DFT results

compound, space group, case, method, mean electron mass [electron masses]
InAl2GaAs2Sb2, P1, -, PBEsol, 0.05
Ir2Sn2SeS, Pc, 2 + 2 superlattice, PBEsol, 2.07
monoclinic Ba2Sr2AgAuO4F2, C2/m, "superlattice, 4/4 stacking", mBJ, 2.07
trigonal ordered RbIn0.5Ga0.5AsH, P3m1, "superlattice, 1/1 stacking", PBEsol, 0.06
cubic NaSrZnBi, F-43m, -, r²SCAN, 0.22
triclinic InHS, P-1, -, rev-vdW-DF2, 0.30
orthorhombic Cs2Tl2NiPdSe4, Pmm2, "superlattice, 1/1 stacking", r2SCAN+rVV10, 0.58
rhombohedral RbLaS2, R-3m, -, TASK, 0.78